Simulation summary

orthorhombic Hf0.5Zr0.5O2(100) film on an amorphous Al2O3 substrate, O atom (bonded to 2 Al at 1.77 to 1.93 Å and 1 Zr at 2.15 Å; 2.4 Å from the defect's centre; 1.0 Å into the amorphous Al2O3 from the interface) at interstitial H (charge -1; 2.3 Å into the amorphous Al2O3 from the interface) in a stack / PBEsol ΔSCF on HSE06 geometries (remark: atoms' shifts narrowly missed their lab check; one small model of the interface; the alloy is an ordered stand-in; includes a wider rearrangement of the stack; atoms move off their sites; includes this model's interface dipole) / core-level O 1s binding-energy shift (relative to the mean line inside the orthorhombic Hf0.5Zr0.5O2 without the defect) -0.07 eV / initial-state part of the O 1s shift (relative to the mean line inside the orthorhombic Hf0.5Zr0.5O2 without the defect) -0.61 eV / O 1s ΔBE, final-state part (ref. mean line inside defect-free o-Hf0.5Zr0.5O2) 0.54 eV
alpha-Al2O3, Zn_Al-Va_O, charge +1, atom: O with 3 Al at 1.80 to 1.97 Å and 1 Zn at 2.10 Å, 2.1 Å from the defect / r2SCAN ΔSCF (remark: such values missed their lab check) / O 1s core-electron binding energy shift (ΔCEBE) relative to the pristine lattice 0.10 eV / initial-state component of the oxygen 1s XPS chemical shift, referenced to the defect-free host 0.36 eV / final-state contribution to the O 1s core-level shift relative to the perfect crystal -0.26 eV